DFT results

DFT-r2SCAN predicts that the cadmium(II) sulfide (110) surface in F-43m, No. 216 (18.7 Å slab model cleaved across an interlayer gap of 2.08 Å, relaxed with (1×1) periodicity, each face ending in Cd and S atoms) (remark: may be a surface state) has an ionisation potential (vacuum level minus highest occupied level) of 6.25 eV.
DFT-r2SCAN gives the (01-11) surface of SiO2 in P3121 (α-quartz structure, 16.7 Å slab, relaxed in the 1×1 cell, cut between atomic planes 0.94 Å apart, with O outermost on both sides) (remark: the slab may have begun to change phase, so it may depend on the thickness; the clean faces are a reconstruction, which may need heat to form; may depend on the slab's thickness; the indices depend on the axes' setting, which may be turned 180° about c from the usual one; may be a surface state) an ionisation potential (vacuum level minus highest occupied level) of 8.35 eV.